compound & case & method & remark & shortest interatomic distance from Mo [Å] \\
\hline
added Mo atom in a-ZrSiO$_{4}$ & q = +1, average of the lowest-energy sites of the cells & r2SCAN & this method missed its lab check; a learned potential made the glass & 2.10 \\